First-principles data

With r²SCAN, we obtain for Mg2Zr [C2/m] a volume-normalized absorption cross section of a small nanosphere in water (400–700 nm) of 13 μm²/μm³ and a volume-normalized absorption cross section of a small nanosphere in water (700–1350 nm) of 4.4 μm²/μm³.
With r²SCAN, we obtain for GePd2Sb [Pmc2_1, no. 26] a N(E_F) including spin-orbit coupling of 0.41 per eV per atom.
With r²SCAN+rVV10, we obtain for C14H16 [P-1, no. 2] a density-of-states mass of conduction electrons of 6.7 m0, an effective density of states in the conduction band at room temperature of 4.3e+20 cm^-3, a splitting between the lowest and second-lowest conduction bands of 0.10 eV, a hole mass of 16 m0, a hole DOS mass m_dh of 9.0 m0 and an effective valence band density of states (300 K) of 6.7e+20 cm^-3.
Calculations on BrCs4IO [P2_1/m, no. 11] with r²SCAN+rVV10 yield an energy above the convex hull of 78 meV atom⁻¹, a cohesive energy E_c of 2.86 eV/atom, a density of 4.21 g/cm3 and an E_form (SOC) of -1.581 eV/atom.